DFT results

formula  case  method  remark  result
hydrogenated amorphous silicon carbide (a-SiC:H, 42 at.% H, Si40C44H60 cell)  reaction Si-Si + CH3OH → Si-OCH3 + H-Si of one molecule with one Si-Si bond, at one 2.47 Å bond picked as typical, with the attacked Si bonded to 3 C and 1 Si, and the leaving Si to 3 C and 1 Si at angles of 101°, 110° and 119° to the bond  PBE0-D3(BJ) on r2SCAN+rVV10 geometries  barely checked against measurements; the glass is a bond-switching model; probably about 0.2 eV too low, to judge by coupled cluster on molecules  E_TS (vs. free gas + empty glass) 2.74 eV; transition-state energy above the molecule's lowest state beside the bond 0.92 eV
amorphous Hf2Si2O5N2  reaction Si-O + NH3 → Si-NH2 + H-O of one molecule with one Si-O bond, at one 1.6 Å bond picked as typical, with the attacked Si bonded to 2 O and 2 N, and the leaving O to 1 Si and 2 Hf at angles of 94° and 154° to the bond  r2SCAN+rVV10  barely checked against measurements; a learned potential made the glass; other bonds change too; probably about 0.2 eV too low, to judge by coupled cluster on molecules; the search is unsure in glasses with a metal; the highest of 3 saddles; a higher saddle may lie on the way  E_TS (vs. free gas + empty glass) 2.37 eV
silicon-rich hydrogenated amorphous silicon nitride (SiN:H) with 13% H (modelled as Si52N56H16)  reaction Si-Si + H2 → Si-H + H-Si of one molecule with one Si-Si bond, at one 2.43 Å bond picked as typical, with the attacked Si bonded to 1 H, 2 N and 1 Si, and the leaving Si to 3 N and 1 Si at angles of 91°, 98° and 145° to the bond  PBE0-D3(BJ) on r2SCAN+rVV10 geometries  barely checked against measurements; the glass is a bond-switching model; other bonds change too; probably about 0.2 eV too low, to judge by coupled cluster on molecules  E_TS (vs. free gas + empty glass) 2.22 eV; transition-state energy above the molecule's lowest state beside the bond 2.36 eV
amorphous Zn2SiO4  reaction Zn-O + H2 → Zn-H + H-O of one molecule with one Zn-O bond, at one 1.94 Å bond picked as typical, with the attacked Zn bonded to 4 O, and the leaving O to 1 Si and 2 Zn at angles of 101° and 134° to the bond  r2SCAN on r2SCAN+rVV10 geometries  barely checked against measurements; a learned potential made the glass; other bonds change too; probably about 0.2 eV too low, to judge by coupled cluster on molecules; the search is unsure in glasses with a metal; reducing the cations instead may be far more favourable  E_TS (vs. free gas + empty glass) 1.86 eV; transition-state energy above the molecule's lowest state beside the bond 1.34 eV
hydrogenated amorphous silicon carbonitride (SiCN:H) with 21% H (modelled as Si46N32C26H28)  reaction Si-N + H2 → Si-H + H-N of one molecule with one Si-N bond, at one 1.74 Å bond picked as typical, with the attacked Si bonded to 2 N and 2 C, and the leaving N to 3 Si at angles of 90° and 129° to the bond  rev-vdW-DF2 on r2SCAN+rVV10 geometries  barely checked against measurements; the glass is a bond-switching model; other bonds change too; this glass's gap and easiest reactions may be those of defects; probably about 0.2 eV too low, to judge by coupled cluster on molecules; the highest of 2 saddles; the attacked bond doesn't fully break  E_TS (vs. free gas + empty glass) 2.39 eV; transition-state energy above the molecule's lowest state beside the bond 0.85 eV
a-As2Se3  reaction As-Se + HF → As-F + H-Se of one molecule with one As-Se bond, mean over 3 typical bonds  r2SCAN on r2SCAN+rVV10 geometries  barely checked against measurements; a learned potential made the glass; probably about 0.2 eV too low, to judge by coupled cluster on molecules; at some sites a higher saddle may lie on the way  E_TS (vs. free gas + empty glass) 1.13 eV; transition-state energy above the molecule's lowest state beside the bond 1.38 eV
a-Si:H (10% H, H12Si108 cell)  reaction Si-H + HCl → Si-Cl + H2 of one molecule with one Si-H bond, at one 1.5 Å bond picked as typical, with the attacked Si bonded to H at 1.50, Si at 2.33, Si at 2.35 and Si at 2.48 Å, and the leaving H to 1 Si  r2SCAN+rVV10  barely checked against measurements; a learned potential made the glass; some cells of the glass have a lower form; probably about 0.2 eV too low, to judge by coupled cluster on molecules  E_TS (vs. free gas + empty glass) 1.06 eV
amorphous Al2SiO5  reaction Al-O + HCl → Al-Cl + H-O of one molecule with one Al-O bond, at one 1.92 Å bond picked for a low transition state, with the attacked Al bonded to 5 O, and the leaving O to 3 Al at angles of 124° and 127° to the bond  r2SCAN+rVV10  barely checked against measurements; a learned potential made the glass; probably about 0.2 eV too low, to judge by coupled cluster on molecules; the search is unsure in glasses with a metal  E_TS (vs. free gas + empty glass) -0.30 eV; transition-state energy above the molecule's lowest state beside the bond 0.35 eV
SiBCN (amorphous, 8 at% H, model formula Si28B24N54C8H10)  reaction B-N + CH3OH → B-OCH3 + H-N of one molecule with one B-N bond, at one 1.51 Å bond picked as typical, with the attacked B bonded to 2 N and 1 C, and the leaving N to 1 B and 2 Si at angles of 124° and 140° to the bond  r2SCAN on r2SCAN+rVV10 geometries  barely checked against measurements; the glass is a bond-switching model; this glass's gap and easiest reactions may be those of defects; probably about 0.2 eV too low, to judge by coupled cluster on molecules; the attacked bond doesn't fully break  E_TS (vs. free gas + empty glass) 2.52 eV; transition-state energy above the molecule's lowest state beside the bond 2.77 eV
a-La2Hf2O7  reaction La-O + H2O → La-OH + H-O of one molecule with one La-O bond, lowest found in a search over such bonds  PBE0-D3(BJ) on r2SCAN+rVV10 geometries  barely checked against measurements; a learned potential made the glass; probably about 0.2 eV too low, to judge by coupled cluster on molecules; the search is unsure in glasses with a metal; the attacked bond doesn't fully break; the energy may include a settling of the glass  E_TS (vs. free gas + empty glass) -0.91 eV
hydrogen-free a-SiOC containing 9 at.% carbon (Si42C10O64 cell)  reaction Si-C + HCl → Si-Cl + H-C of one molecule with one Si-C bond, at one 1.88 Å bond picked for a low product, with the attacked Si bonded to 3 O and 1 C, and the leaving C to 4 Si at angles of 108°, 110° and 128° to the bond  r2SCAN+rVV10  barely checked against measurements; the glass is a bond-switching model; other bonds change too; probably about 0.2 eV too low, to judge by coupled cluster on molecules; the highest of 2 saddles  E_TS (vs. free gas + empty glass) 2.84 eV; transition-state energy above the molecule's lowest state beside the bond 3.26 eV
Si28B6P4O75 glass (a borophosphosilicate with Si, B and P in the atomic proportions 14:3:2)  reaction Si-O + HCl → Si-Cl + H-O of one molecule with one Si-O bond, at one 1.61 Å bond picked as typical, with the attacked Si bonded to 4 O, and the leaving O to 2 Si at an angle of 147° to the bond  r2SCAN+rVV10  barely checked against measurements; the glass is a bond-switching model; probably about 0.2 eV too low, to judge by coupled cluster on molecules; the highest of 2 saddles  E_TS (vs. free gas + empty glass) 1.51 eV; transition-state energy above the molecule's lowest state beside the bond 1.93 eV
hydrogen-covered GaN(000-1)  reaction SiH2(g) + H* → SiH3* (insertion in a surface bond) at a surface N atom, H on three top atoms in four, 1.05 nm² cell  r2SCAN+rVV10  not checked against measurements; a structure isn't fully relaxed  transition-state energy relative to the separated reactants 0.10 eV
bare monoclinic HfO2(-111)  ligand transfer O* + BBr3 → O-BBr2* + Br*, which hands Br to a top Hf atom (originally bonded to 6 O), 1.31 nm² cell  r2SCAN+rVV10  not checked against measurements; a higher saddle may lie on the way; the saddle covers only a later part of the step  transition-state energy relative to the separated reactants -2.92 eV
a-InGaZnO4  reaction Zn-O + NH3 → Zn-NH2 + H-O of one molecule with one Zn-O bond, at one 1.97 Å bond picked as typical, with the attacked Zn bonded to 5 O, and the leaving O to 1 Zn and 3 In at angles of 92°, 115° and 139° to the bond  r2SCAN on r2SCAN+rVV10 geometries  barely checked against measurements; a learned potential made the glass; other bonds change too; probably about 0.2 eV too low, to judge by coupled cluster on molecules; the search is unsure in glasses with a metal; the attacked bond doesn't fully break  E_TS (vs. free gas + empty glass) 2.08 eV
OH-terminated SiO2(101) (α-cristobalite, single silanols, 4.9 OH nm⁻²)  etch step (*O)2(*S)SiF + HF(g) + NH3(g) → (*O)2SiF2 + *SH + NH3(g) (HF breaking the Si-S back bond, with NH3 as the proton's relay; S in place of one of the site's O neighbours), 1.63 nm² cell  rev-vdW-DF2//r2SCAN+rVV10  r2SCAN+rVV10 missed its lab check on barriers  transition-state energy relative to the separated reactants -0.43 eV; backward barrier from the surface-bound products 0.27 eV
Si(100)(2×1) with two F atoms per dimer (one on each Si)  etch step F(g) → F (on the site's own Si), with the surface's Si-Si parted (the first reaction of F• near the Si-Si dimer bond of (*Si)2(*SiF)SiF; biaxially strained by -2%), 1.14 nm² cell  HSE06-D3(BJ)//r2SCAN+rVV10  this method missed its lab check on barriers; a barrierless path may exist; another bond may react more easily; semilocal DFT tends to lower or remove radicals' barriers; the etchant has already bound at the start; the saddle may be that of another motion  transition-state energy relative to the separated reactants -2.69 eV
hydroxylated anatase-phase TiO2 (001), terminal OH site density 4.7 per nm²  reaction O-H* + MgCp2 → O-Mg(C5H5)* + CpH (first ligand exchange), 1.28 nm² cell  RPBE//r2SCAN+rVV10  r2SCAN+rVV10 missed its lab check on barriers; charge probably enters the slab's conduction band, so it's sensitive to the k-mesh and method  transition-state energy relative to the separated reactants 0.77 eV; backward barrier from the adsorbed products 0.72 eV
amorphous HfAl2O5  reaction Hf-O + NH3 → Hf-NH2 + H-O of one molecule with one Hf-O bond, at one 2.12 Å bond picked as typical, with the attacked Hf bonded to 6 O, and the leaving O to 2 Al and 1 Hf at angles of 117° and 132° to the bond  rev-vdW-DF2 on r2SCAN+rVV10 geometries  barely checked against measurements; a learned potential made the glass; other bonds change too; probably about 0.2 eV too low, to judge by coupled cluster on molecules; the search is unsure in glasses with a metal; the attacked bond doesn't fully break  E_TS (vs. free gas + empty glass) 2.65 eV
Si30C10O55H30 supercell representing OSG (SiCOH) with 1 terminal methyl per 3 Si  reaction Si-O + CH3OH → Si-OCH3 + H-O of one molecule with one Si-O bond, at one 1.63 Å bond picked for a low product, with the attacked Si bonded to 3 O and 1 C, and the leaving O to 2 Si at an angle of 151° to the bond  r2SCAN+rVV10  barely checked against measurements; the glass is a bond-switching model; probably about 0.2 eV too low, to judge by coupled cluster on molecules  E_TS (vs. free gas + empty glass) 0.96 eV; transition-state energy above the molecule's lowest state beside the bond 1.19 eV
a-MgSiO3  reaction Si-O + HBr → Si-Br + H-O of one molecule with one Si-O bond, at one 1.64 Å bond picked for a low transition state, with the attacked Si bonded to 4 O, and the leaving O to 2 Si and 1 Mg at angles of 124° and 130° to the bond  r2SCAN+rVV10  barely checked against measurements; a learned potential made the glass; other bonds change too; probably about 0.2 eV too low, to judge by coupled cluster on molecules; the search is unsure in glasses with a metal  E_TS (vs. free gas + empty glass) 1.89 eV
porous OSG low-k dielectric (SiCOH) with Si:CH3 = 3:2 (represented by Si27C18O45H54)  reaction Si-CH3 + H2S → Si-SH + CH4 of one molecule with one Si-CH3 bond, at one 1.84 Å bond picked as typical, with the attacked Si bonded to 3 O and 1 C, and the leaving C to 3 H and 1 Si at angles of 110°, 111° and 111° to the bond  rev-vdW-DF2 on r2SCAN+rVV10 geometries  barely checked against measurements; the glass is a bond-switching model; probably about 0.2 eV too low, to judge by coupled cluster on molecules  E_TS (vs. free gas + empty glass) 2.18 eV; transition-state energy above the molecule's lowest state beside the bond 2.54 eV
a-SrTiO3  reaction Sr-O + H2 → Sr-H + H-O of one molecule with one Sr-O bond, at one 2.48 Å bond picked as typical, with the attacked Sr bonded to 6 O, and the leaving O to 1 Ti and 3 Sr at angles of 99°, 110° and 149° to the bond  rev-vdW-DF2 on r2SCAN+rVV10 geometries  barely checked against measurements; a learned potential made the glass; other bonds change too; probably about 0.2 eV too low, to judge by coupled cluster on molecules; the search is unsure in glasses with a metal; reducing the cations instead may be far more favourable; the attacked bond doesn't fully break  E_TS (vs. free gas + empty glass) 2.00 eV; transition-state energy above the molecule's lowest state beside the bond 1.39 eV
organosilicate glass (SiCOH) with one methyl group to each Si (modelled as Si22C22O33H66)  reaction Si-CH3 + HBr → Si-Br + CH4 of one molecule with one Si-CH3 bond, mean over 3 typical bonds  rev-vdW-DF2 on r2SCAN+rVV10 geometries  barely checked against measurements; the glass is a bond-switching model; probably about 0.2 eV too low, to judge by coupled cluster on molecules  E_TS (vs. free gas + empty glass) 1.56 eV; transition-state energy above the molecule's lowest state beside the bond 1.78 eV
amorphous Al3O3N  reaction Al-O + NH3 → Al-NH2 + H-O of one molecule with one Al-O bond, at one 1.98 Å bond picked as typical, with the attacked Al bonded to 3 O and 2 N, and the leaving O to 3 Al at angles of 88° and 123° to the bond  PBE0-D3(BJ) on r2SCAN+rVV10 geometries  barely checked against measurements; a learned potential made the glass; other bonds change too; probably about 0.2 eV too low, to judge by coupled cluster on molecules; the search is unsure in glasses with a metal  E_TS (vs. free gas + empty glass) 2.73 eV
borosilicate glass with four B to 15 Si (modelled as Si30B8O72)  reaction Si-O + NH3 → Si-NH2 + H-O of one molecule with one Si-O bond, at one 1.61 Å bond picked as typical, with the attacked Si bonded to 4 O, and the leaving O to 2 Si at an angle of 153° to the bond  PBE0-D3(BJ) on r2SCAN+rVV10 geometries  barely checked against measurements; the glass is a bond-switching model; probably about 0.2 eV too low, to judge by coupled cluster on molecules  E_TS (vs. free gas + empty glass) 1.63 eV
a-Ta3N5  reaction Ta-N + NH3 → Ta-NH2 + H-N of one molecule with one Ta-N bond, at one 2.2 Å bond picked for a low transition state and for a low product, with the attacked Ta bonded to 6 N, and the leaving N to 3 Ta at angles of 94° and 172° to the bond  rev-vdW-DF2 on r2SCAN+rVV10 geometries  barely checked against measurements; a learned potential made the glass; other bonds change too; probably about 0.2 eV too low, to judge by coupled cluster on molecules; the search is unsure in glasses with a metal; the attacked bond doesn't fully break  E_TS (vs. free gas + empty glass) 0.77 eV
SiOCN (amorphous, 11 at% H, model formula Si40O40N18C10H14)  reaction Si-O + HCl → Si-Cl + H-O of one molecule with one Si-O bond, at one 1.63 Å bond picked for a low transition state and for a low product, with the attacked Si bonded to 4 O, and the leaving O to 2 Si at an angle of 144° to the bond  r2SCAN+rVV10  barely checked against measurements; the glass is a bond-switching model; probably about 0.2 eV too low, to judge by coupled cluster on molecules  E_TS (vs. free gas + empty glass) 0.35 eV; transition-state energy above the molecule's lowest state beside the bond 0.89 eV